formula	space group	method	result
C<sub>12</sub>H<sub>12</sub>N<sub>2</sub>O<sub>2</sub>S<sub>2</sub>Zn	Fdd2, orthorhombic	r2SCAN+rVV10	mean atomic volume 10.1 Å3/atom
La2NiSi3	P6/mmm	r2SCAN meta-GGA	average Bader charge of La 1.48 e; average Bader charge of Ni -0.77 e; average Bader charge of Si -0.73 e
GaNPtSr<sub>2</sub>	P2<sub>1</sub>/m, monoclinic	r2SCAN meta-GGA	number of electrons in occupied 5d states per Pt atom 9.3; E<sub>F</sub>-referenced center of mass of the occupied Pt 5d partial DOS -3.13 eV; number of electrons in occupied 4s states per Ga atom 1.2; E<sub>F</sub>-referenced center of mass of the occupied Ga 4s partial DOS -6.70 eV; number of electrons in occupied 4p states per Ga atom 2.0; E<sub>F</sub>-referenced center of mass of the occupied Ga 4p partial DOS -3.22 eV
molybdenum pentachloride	P-1, triclinic	r2SCAN+U+rVV10	number of electrons in occupied 4d states per Mo atom 4.4; number of electrons in occupied 3p states per Cl atom 5.2; occupied Cl 3p band center relative to the valence band maximum -2.49 eV
Br<sub>6</sub>KPbY	P-31c, trigonal	r2SCAN shifted to the HSE06 gap + spin-orbit coupling	E<sub>onset</sub> (direct absorption, α = 1/μm) 4.25 eV; calculated blueshift of the absorption onset from the bandgap 0.13 eV; E<sub>onset</sub> (direct absorption, α = 10/μm) 4.25 eV; 589 nm absorption coefficient due to k-conserving transitions 0.00 per μm; ideal solar cell efficiency for a 0.5 μm thick absorber with direct absorption only 0.0 %
AlGeO<sub>6</sub>Pa	P-31c, trigonal	r2SCAN shifted to the HSE06 gap	refractive index in the long-wavelength limit 1.98; ε<sub>inf</sub> 3.91; index of refraction n for 589 nm light 2.01; double refraction at long wavelengths 0.022; birefringence (λ = 589 nm) 0.024; V<sub>d</sub> 39
Ba<sub>3</sub>Br<sub>2</sub>Si	Immm, orthorhombic	r2SCAN+rVV10	plasma energy ħω_p 0.48 eV; Fermi-surface rms average of v<sub>F</sub> 2.09 ×10⁵ m/s; product of electrical resistivity ρ and carrier mean free path λ 483 ×10⁻¹⁶ Ω m²; plasma frequency along the direction where it is lowest 0.40 eV; maximum plasma frequency 0.53 eV; ρλ along the most favorable axis 390 ×10⁻¹⁶ Ω m²
C<sub>6</sub>H<sub>5</sub>O<sub>2</sub>N	P-1, triclinic	r2SCAN+rVV10	electron effective mass 3.90 m0